DFT results

An ordered monolayer of the alkyne C10H18 (R-C≡CH → RCC* + ½ H2, R = octyl) on clean (110) facet of NiAl (coverage 3.46 molecules nm⁻², 2 per surface cell) was studied in optB88-vdW on rev-vdW-DF2 geometries (remark: not checked against measurements; noisy by about 0.05 eV), where its work function Φ of the uncoated substrate equals 4.88 eV.